We ran r2SCAN+rVV10 on Bi2InTe4 (R-3m) and found that its net spin moment is 0.00 Bohr magnetons per atom.
When HBO (R-3c) is calculated with DFT-PBE, the D<sub>calc</sub> is 0.83 g cm⁻³, the decomposition energy (negative if stable) is 69 meV per atom and the atomization energy per atom is 5.15 eV atom⁻¹.
We ran DFT-HSE06 on Ba<sub>2</sub>ZnN<sub>2</sub> (I4/mmm) and found that its calculated E<sub>g</sub> is 1.28 eV.
We ran DFT-HSE06 on hafnium trisulfide (HfS<sub>3</sub>) (P2<sub>1</sub>/m) and found that its calculated E<sub>g</sub> is 1.99 eV. In the lab, it shows an optical gap of 2.8 eV (ZrSe3 type, optical absorption).